Computed values

crystal	method	remark	result
amorphous Mo74Si26	r2SCAN	a learned potential made the glass; this method failed its lab check	total thermal conductivity (100 K) 2.12 W/(m K); total thermal conductivity (150 K) 3.02 W/(m K); total thermal conductivity (200 K) 3.87 W/(m K); total thermal conductivity (250 K) 4.71 W/(m K); total thermal conductivity (400 K) 7.25 W/(m K); total thermal conductivity (500 K) 8.98 W/(m K)
amorphous Si65Y21Ta14 oxynitride with 11% N	HSE06	a learned potential made the glass	theoretical gap with tail states 4.413 eV